Computed values

Task: estimate the PBEsol+DMFT result for GdTiO3 (space group P63/mmc).
Answer: largest paramagnetic-state d-shell local moment at long times 0.557 μ_B, largest instantaneous d-shell magnetic moment 1.354 μ_B and QP mass enhancement 1.990

Task: estimate the PBEsol+DMFT result for BaNiCl6 (space group R-3m) (under 2 GPa).
Answer: largest paramagnetic-state d-shell local moment at long times 0.028 μ_B and largest instantaneous d-shell magnetic moment 1.163 μ_B

Task: estimate the PBEsol+DMFT result for Hf4Fe4Au2Rh2AlIn3 (space group Fmm2).
Answer: largest paramagnetic-state d-shell local moment at long times 1.563 μ_B, largest instantaneous d-shell magnetic moment 2.145 μ_B and QP mass enhancement 3.720

Task: estimate the PBEsol+DMFT result for FeCo8 (space group I4/mmm) (uniaxial [100] strain of -2%).
Answer: largest paramagnetic-state d-shell local moment at long times 1.615 μ_B, largest instantaneous d-shell magnetic moment 2.309 μ_B and QP mass enhancement 2.239

Q: What does PBEsol+DMFT give for NiAg8In5 (space group Amm2)?
A: The largest paramagnetic-state d-shell local moment at long times is 0.187 μ_B, the largest instantaneous d-shell magnetic moment is 0.986 μ_B and the QP mass enhancement is 1.231.

Task: estimate the PBEsol+DMFT result for MnCo7 (space group I4/mmm).
Answer: largest paramagnetic-state d-shell local moment at long times 2.961 μ_B and largest instantaneous d-shell magnetic moment 3.286 μ_B

Task: estimate the PBEsol+DMFT result for Pd4ZnAg2 (space group Immm).
Answer: largest paramagnetic-state d-shell local moment at long times 0.016 μ_B, largest instantaneous d-shell magnetic moment 0.563 μ_B and QP mass enhancement 1.015

Task: estimate the PBEsol+DMFT result for TiPdAu (space group I4mm).
Answer: largest paramagnetic-state d-shell local moment at long times 0.134 μ_B, largest instantaneous d-shell magnetic moment 1.611 μ_B and QP mass enhancement 1.166

Task: estimate the PBEsol+DMFT result for TaCoSe2 (space group P2_1/c) (under 6 GPa).
Answer: largest paramagnetic-state d-shell local moment at long times 0.265 μ_B, largest instantaneous d-shell magnetic moment 1.442 μ_B and QP mass enhancement 1.374

Q: What does PBEsol+DMFT give for MoO2 (space group Fm-3m)?
A: The largest paramagnetic-state d-shell local moment at long times is 1.876 μ_B and the largest instantaneous d-shell magnetic moment is 2.199 μ_B.

Q: What does PBEsol+DMFT give for BaRhSO6 (space group P312)?
A: The largest paramagnetic-state d-shell local moment at long times is 0.781 μ_B and the largest instantaneous d-shell magnetic moment is 1.404 μ_B.

Task: estimate the PBEsol+DMFT result for CuSiF6 (space group R-3).
Answer: largest paramagnetic-state d-shell local moment at long times 0.962 μ_B and largest instantaneous d-shell magnetic moment 0.981 μ_B

Task: estimate the PBEsol+DMFT result for Fe4Ni8In3Ga (space group Pm-3m).
Answer: largest paramagnetic-state d-shell local moment at long times 2.599 μ_B and largest instantaneous d-shell magnetic moment 2.762 μ_B

Q: What does PBEsol+DMFT give for FeMnCo2Pt8 (space group P-31m)?
A: The largest paramagnetic-state d-shell local moment at long times is 3.872 μ_B and the largest instantaneous d-shell magnetic moment is 3.987 μ_B.

Q: What does PBEsol+DMFT give for CuAl2O4 (space group Fd-3m) (at 9 GPa)?
A: The largest paramagnetic-state d-shell local moment at long times is 0.941 μ_B and the largest instantaneous d-shell magnetic moment is 0.973 μ_B.

Task: estimate the PBEsol+DMFT result for TaWCo4 (space group P-3m1).
Answer: largest paramagnetic-state d-shell local moment at long times 0.296 μ_B, largest instantaneous d-shell magnetic moment 1.498 μ_B and QP mass enhancement 1.365

Task: estimate the PBEsol+DMFT result for V2MoO6 (space group P-31m) (ε_biax = +3.6% in the (0001) plane).
Answer: largest paramagnetic-state d-shell local moment at long times 1.832 μ_B and largest instantaneous d-shell magnetic moment 2.134 μ_B

Q: What does PBEsol+DMFT give for L12 FePt3 (remark: not the ground state)?
A: The largest paramagnetic-state d-shell local moment at long times is 2.880 μ_B and the largest instantaneous d-shell magnetic moment is 3.026 μ_B.

Task: estimate the PBEsol+DMFT result for Ti4CrMoNi2 (space group P4/mmm).
Answer: largest paramagnetic-state d-shell local moment at long times 0.678 μ_B, largest instantaneous d-shell magnetic moment 2.106 μ_B and QP mass enhancement 1.325

Q: What does PBEsol+DMFT give for NiCo2CuSn4 (space group C2/m) (on the lattice of NiAu2CuSn4)?
A: The largest paramagnetic-state d-shell local moment at long times is 0.359 μ_B, the largest instantaneous d-shell magnetic moment is 1.454 μ_B and the QP mass enhancement is 1.472.

Q: What does PBEsol+DMFT give for CuO2F (space group C222_1) (ε_biax = -2% in the (001) plane)?
A: The largest paramagnetic-state d-shell local moment at long times is 0.108 μ_B, the largest instantaneous d-shell magnetic moment is 0.919 μ_B and the QP mass enhancement is 1.462.

Task: estimate the PBEsol+DMFT result for Zr2IrCo (space group P4/mmm).
Answer: largest paramagnetic-state d-shell local moment at long times 0.860 μ_B, largest instantaneous d-shell magnetic moment 1.586 μ_B and QP mass enhancement 2.124

Task: estimate the PBEsol+DMFT result for Be5Fe (space group F-43m).
Answer: largest paramagnetic-state d-shell local moment at long times 0.793 μ_B and largest instantaneous d-shell magnetic moment 1.753 μ_B

Task: estimate the PBEsol+DMFT result for Fe2PtCo3Ir2 (space group Pmmm) (at the lattice parameters of Fe2PtPd3Ir2).
Answer: largest paramagnetic-state d-shell local moment at long times 2.540 μ_B and largest instantaneous d-shell magnetic moment 2.809 μ_B